{"compound": "KCuCl2", "system": "(11-20) film, about 10 Å thick (on the ordered crystal's own axes), with Rb for the outermost K", "method": "DFT-PBEsol", "mean distance to the nearest neighbour [Å]": 2.336, "height between the outermost atoms [Å]": 7.518, "distance from a replaced site to the nearest atom of the rest of the film [Å]": 3.159}
{"compound": "Zr3CrSe6", "space_group": "R-3", "method": "PBEsol+DMFT", "largest lasting moment of a d shell in the paramagnet [μB]": 4.403, "largest instantaneous moment of a d shell [μB]": 4.478}
{"compound": "Na4In3RhSe8", "space_group": "R-3m", "method": "TPSS", "theoretical band gap [eV]": 0.70}
{"compound": "ordered In0.75Al0.25P0.75As0.25", "space_group": "Cm", "system": "neutral point defect V_As (site 2 of 2), cell size N_atoms = 32", "method": "DFT (LDA)", "remark": "doubtful", "net spin moment of the cell [μB]": 0.239, "largest spin moment on one atom [μB]": 0.084}